Simulation summary

HMe-amd adsorbed on Al-terminated Ni2Al3(10-11), HMe-amd: N,N'-dimethylacetamidine by rev-vdW-DF2 → d(N_ads–Al_surf), shortest 2.00 Å, d(C_ads–Al_surf), shortest 2.12 Å, longest C-N bond length in the adsorbate 1.53 Å, adsorbate C–C bond length 1.52 Å
NH/CoAl(110) adsorption system (Al/Co-terminated, 6.6 AlCl/nm² preadsorbed), surface cell area 0.91 nm² by rev-vdW-DF2 → d(N_ads–Al_surf), shortest 1.84 Å, d(N_ads–Co_surf), shortest 1.93 Å, N–H bond length in the adsorbate 1.02 Å
N(CH3)2 adsorbed on Al/Cu-terminated θ-CuAl2 (101) slab by rev-vdW-DF2 → d(N_ads–Al_surf), shortest 1.90 Å, d(N_ads–Cu_surf), shortest 2.10 Å, longest C-H bond length in the adsorbate 1.11 Å, C–N bond length in the adsorbate 1.47 Å